a single Cu adatom on Ru(0001) under 1.5% of biaxial tension by r2SCAN+rVV10 => minimum adatom–Ru distance at the TS of the lowest-barrier hop 2.43 Å, adatom z coordinate at the saddle point of the easiest hop, with the clean surface's topmost atom at z = 0 1.95 Å, Bader charge at the saddle point of the lowest-barrier hop 0.06 e, absolute Hirshfeld spin moment of the adatom at the saddle point of the easiest hop 0.00 Bohr magnetons